## Cu3AsS4 (space group Pmn21), Mo on As's site, in the growth that favours it most
r2SCAN with HSE06 band edges results
remark: further charges may be stable
formation energy with the Fermi level at midgap: 0.56 eV